We ran r2SCAN+U on bismuth iron oxide (Bi5Fe2O12) in C2/m, no. 12 and found that its shear modulus is 42 GPa and its Young's modulus is 114 GPa.
When Li9AgCd2 in P-1 is calculated with r2SCAN+rVV10, the net magnetic moment is 0.00 μB/atom.
When intermetallic Ag8Zn2In in C2/m, no. 12 is calculated with r2SCAN, the adsorption energy of H2O by r2SCAN is -0.27 eV, the adsorption energy of NH3 by r2SCAN is -0.50 eV and the adsorption energy of H2O less that of NH3 by r2SCAN is 0.236 eV.
When tetragonal SmVO4 in I4_1/amd, no. 141 is calculated with r2SCAN, the density is 5.23 g/cm³ and the energy above competing phases is -233 meV/atom.
When La2Pt4Al3 in Cmce is calculated with r2SCAN, the net magnetic moment is 0.00 μB/atom.
We ran r2SCAN on intermetallic Mn5Fe5Ga2 in Cm, no. 8 and found that its bulk modulus is 106 GPa.
We ran r2SCAN on the (001) surface of ScSbO3 in Pmmn, no. 59 (remark: perhaps lowered by a distortion) and found that its surface energy is 0.18 J/m2.
We ran r2SCAN+U on praseodymium molybdenum oxide (PrMoO4) in C2/c, no. 15 and found that its volume is 13.5 Å³/atom.
We ran the study of doping limits (r2SCAN+rVV10, against HSE06's band edges) on stannite-type Cu2ZnGeSe4 and found that its n-type doping limit below the conduction-band bottom is 0.36 eV, its p-type doping limit above the valence-band top is 0.03 eV and its lower doping limit is 0.03 eV.
When Gd2O2Se in P-3m1, no. 164 is calculated with r2SCAN, the formation energy is -3.34 eV/atom.
We ran DD-RSH-CAM with spin-orbit coupling on barium hafnium nitride (BaHfN2) in P4/nmm, no. 129 and found that its theoretical excess of the least direct gap over the band gap by DD-RSH-CAM is 0.00 eV.
We ran r2SCAN on copper mercury aluminum telluride (CuHg2AlTe4) in I-42m, no. 121 and found that its density is 6.67 g/cm³, its energy above competing phases is 9 meV/atom and its cohesive energy is 2.49 eV/atom.
When hexagonal antiperovskite Ba3BiN is calculated with r2SCAN, the bulk modulus is 27 GPa.
When the (10-11) surface of boron subarsenide (B6As) is calculated with r2SCAN, the surface energy is 2.23 J/m2.
When zinc chromium hafnium oxide (Zn16CrHf7O32) in C2/m, no. 12 is calculated with r2SCAN (remark: the magnetic order is undecided), the net magnetic moment is 0.04 μB/atom.
When the (210) surface of titanium palladium silicide (TiPdSi) in Pnma, no. 62 is calculated with r2SCAN, the surface energy is 1.85 J/m2.
When Li2GeO3 in Cmc2_1, no. 36 is calculated with r2SCAN, the density-of-states mass of the electrons is 0.54 mₑ, the density-of-states mass of the holes is 7.56 mₑ, the electrons' least distance to the next band, among the states near their edge is 3.29 eV, the electron mass in the lightest direction is 0.48 mₑ, the electron mass in the heaviest direction is 0.59 mₑ and the distance from the electrons' edge to the other spin's is 0.00 eV.
We ran HSE06 on lutetium tantalum oxide (Lu3TaO7) in C222_1, no. 20 and found that its volume is 12.8 Å³/atom.
When the (001) surface of Sc2TiPt3 in Immm is calculated with PBEsol, the work function is 3.66 eV.
We ran a search for surface states (r2SCAN) on Ga2Si2O7 in C2/c, no. 15 (remark: may differ on a face or cut of like energy) and found that its theoretical semilocal surface band gap is 4.12 eV.
We ran r2SCAN on barium lanthanum oxide (Ba2LaO3) in Immm, no. 71 and found that its formation energy is -2.87 eV/atom.
We ran HSE06 on Mg4O(AsO4)2 in P2_1/c, no. 14 and found that its theoretical band gap is 5.34 eV.
We ran r2SCAN on baddeleyite-type HfO2 and found that its depth of the self-trapped hole's level is 1.34 eV and its hole self-trapping energy is 0.40 eV.
When the (110) surface of BeGeSb2 in I-42d, no. 122 is calculated with r2SCAN, the surface energy is 0.76 J/m2.